Calculated properties

compound & system & method & remark & O 1s binding energy relative to the average for oxygen in the defect-free film [eV] \\
\hline
amorphous phase of InGaZnO₄ (3 K/ps quench) & O atom (neighbours Ga at 1.83 Å (which has 4 O), Zn at 1.92 Å (4 O), Zn at 1.93 Å (4 O)), defect-free, quenched sample 1 & LAK ΔSCF on r²SCAN geometries & not checked against measurements; a learned potential made the glass & -0.19 \\